DFT results

## amorphous In-Ga oxide (In:Ga = 1:2), O atom (bonded to 3 In and 1 Ga; to 2 In and 1 Ga without the defect; 2.58 Å from the defect) at interstitial H (charge -1; as H on metal; nearest metals Ga at 1.8 Å, In at 2.0 Å, In at 2.1 Å, Ga at 3.0 Å and Ga at 3.6 Å)
LAK on r²SCAN geometries results
remark: such values missed their lab check; a learned potential made the glass; usually not the lowest form at this charge
nuclear quadrupole coupling constant C_Q of ¹⁷O: -1.94 MHz

## Pt(CH3)2(CO)2(ads) → Pt(CH2)(CH3)(CO)2(ads) + H(ads) on Si-terminated PtSi(011), axes b < a < c, at an Cl precoverage of 5.7 nm⁻², 1.58 nm² cell
RPBE//rev-vdW-DF2 results
remark: the surface itself rearranges; it binds differently on the clean surface
transition-state energy relative to that on the clean surface, both referenced to the gas phase: 2.17 eV